{"formula": "Co1 Ga1 Ir1 Sc1", "sg": "F-43m, No. 216", "xc": "WC", "formation energy per atom [eV per atom]": -0.64}
{"formula": "N5 Nb3", "sg": "Cmcm, No. 63", "xc": "hybrid DFT (HSE06)", "formation energy per atom [eV per atom]": -0.95}
{"formula": "SrThBr6", "sg": "R-3", "xc": "revTPSS", "remark": "doubtful: it includes the strain energy of another functional's geometry", "formation energy per atom [eV per atom]": -1.99}
{"formula": "Pt1 Te2 Ti6", "sg": "P-62m, No. 189", "xc": "hybrid DFT (HSE06)", "remark": "doubtful: it includes the strain energy of another functional's geometry", "formation energy per atom [eV per atom]": -0.65}